Formula; Symmetry; System; experimental value; Theory; Static dielectric constant
scheelite SrWO4; I41/a; +1.5% uniaxial strain along [110], other dimensions held; unstrained SrWO4 (I41/a): static permittivity 7.9 (ceramic, microwave frequency); PBEsol; 10